When the vapor-phase ligand metathesis of B(CH3)3 with SiCl(CH3)3 giving BCl(CH3)2 and Si(CH3)4 is calculated with r2SCAN-D4//ωB97X-D3(BJ) (remark: not checked against measurements), the enthalpy of activation at 298 K (singlet pathway, from separated reactants) is 177.9 kJ/mol.

We ran PBEsol ΔSCF on r2SCAN+rVV10 geometries on an O atom (bonded to 3 Pt of the surface) of reacted O3 (split into O2 (on Pt) and O (on Pt)) on clean Pt(111) surface (adsorbed at an areal density of 0.94/nm²) (remark: other products may be lower) and found that its O 1s binding energy (referenced to the Fermi level, calibrated to one measured line) is 530.26 eV.

When the gas-phase protolysis SnCl2 + CH3SH → Sn(CH3S)Cl + HCl is calculated with transition-state theory with Eckart tunneling on CCSD(T)//ωB97X-D3(BJ) (remark: the same calculation in ωB97M-V missed its lab check on rates; its basis overbinds saddles with such heavy atoms, so the barrier is probably too low), the log10 of the high-pressure-limit rate constant (cm³ molecule⁻¹ s⁻¹) at 100 °C is -16.5, the log10 of the high-pressure-limit rate constant (cm³ molecule⁻¹ s⁻¹) at 200 °C is -16.0, the log10 of the high-pressure-limit rate constant (cm³ molecule⁻¹ s⁻¹) at 300 °C is -15.7 and the log10 of the high-pressure-limit rate constant (cm³ molecule⁻¹ s⁻¹) at 400 °C is -15.5.

We ran r2SCAN molecular dynamics on the recoil ejection of Hf from the surface of amorphous HfO2 with 6.7 OH per nm², then with OH replaced by Br at 3.3 per nm² (kick along the outward normal to the Hf atom, which has 5 Hf-O and 2 Hf-Br bonds to the surface and lies 3.55 Å below the highest atom, 1.19 nm² cell at 0 K, one trajectory after a recoil of 22.43 eV, the departing fragment being the kicked atoms with any ligands that hung on them, less any that have broken away) (remark: may be off, as the trajectory didn't conserve energy well; a learned potential made the glass) and found that its fragment magnetic moment from atomic-sphere integration, t = 98.22 fs is 0.00 μ_B, its fragment magnetic moment from atomic-sphere integration, t = 122.08 fs is 0.00 μ_B, its fragment magnetic moment from atomic-sphere integration, t = 154.51 fs is 0.00 μ_B, its fragment magnetic moment from atomic-sphere integration, t = 201.05 fs is 0.00 μ_B, its fragment magnetic moment from atomic-sphere integration, t = 253.46 fs is 0.00 μ_B and its fragment magnetic moment from atomic-sphere integration, t = 296.09 fs is 0.00 μ_B.

We ran RPBE//rev-vdW-DF2 on the reaction SiH4* + Cl* → SiH3* + HCl* on Ru/Si-terminated CsCl-type RuSi(110) precovered with 7.2 Cl per nm² (0.97 nm² surface supercell) (remark: the surface itself rearranges; the layer rearranges into a higher form than its reference, and a lower one may exist; it binds differently on the clean surface; the clean surface's value is doubtful) and found that its difference in gas-referenced transition-state energy between the covered and clean surfaces (covered − clean) is 1.75 eV.

We ran HSE06 ΔSCF on r2SCAN geometries on fluorine at the sulfur position next to oxygen at the sulfur position in 2H-MoS2 (P6_3/mmc) (2H polytype, at the measured lattice, charge -1, atom: Mo with 1 O at 2.06 Å, 1 F at 2.14 Å and 4 S at 2.38 to 2.41 Å, 2.1 Å from the defect) (remark: such values missed their lab check, which had only other elements) and found that its ΔE_B(Mo 3d) relative to the perfect crystal is -0.25 eV.

When a surface O atom (bonded to 3 Mo, and to Mo of the adsorbate; 0.1 Å above the adsorbate-free surface's top heavy atom) beside the adsorbed product of the step MoO2Cl2 → MoO2Cl* + Cl* on Mo(110) surface with a 1/2 ML (2×1) oxygen overlayer in threefold sites (adsorbed at an areal density of 0.89/nm²) is calculated with RPBE ΔSCF on r2SCAN+rVV10 geometries (remark: its lab check passed, but had no case like this; the product may have lower forms), the O 1s binding energy (referenced to the Fermi level, calibrated to one measured line) is 530.93 eV.

We ran LAK ΔSCF on r2SCAN geometries on an In atom (neighbours O at 2.07, 2.13, 2.17, 2.29 and 2.31 Å; H at 1.87 Å; nearest metal Zn at 3.22 Å; 1.87 Å from the defect) at an O vacancy holding two H (charge 0; as two H on metals; the missing O was bonded to 4 In; nearest metals In at 1.9 Å, In at 2.1 Å, In at 2.4 Å, In at 2.6 Å and In at 3.4 Å) in amorphous In-Zn mixed oxide with a molar In-to-Zn ratio of 2:1 (remark: not checked against measurements; a learned potential made the glass) and found that its indium 3d core-level binding energy minus its mean value in the film without defects is -0.46 eV.